Computed values

Calculations on the Sn2AuSb (11-20) surface [No. 160] (4.1 Å thick film) with BEEF-vdW yield a mean density of states in a window of roughly ±0.2 eV centred on E_F of 0.467 states/eV per atom.
Calculations on a (010) film of MgIn3Sn2 (about 14 Å thick (on the ordered crystal's own axes)) with hybrid DFT (HSE06) (remark: doubtful) yield a mean density of states in a window of roughly ±0.2 eV centred on E_F of 0.435 states/eV per atom.